{"compound": "Ta2NbMn3Co3Ga3", "space_group": "No. 44", "method": "HSE06", "mixing enthalpy with respect to F-43m TaMnCoGa and F-43m NbMnCoGa [meV atom⁻¹]": -0.099}